compound, symmetry, system, method, result
Mn2RuSi, F-43m, -, PBEsol+DMFT at 600 K with a fixed double counting, "magnetic-ion character at the poorer band edge in DMFT, set to 0 if gapless or if a wide band determines the gap 0.0 %; average long-lived magnetic moment of the Mn atoms from DMFT 1.9 Bohr magnetons"
Ti2Bi, I4/mmm, "double counting: fixed, kelvin: 600", PBEsol+DMFT at 600 K with a fixed double counting, "magnetic-ion character at the poorer band edge in DMFT, set to 0 if gapless or if a wide band determines the gap 0.0 %"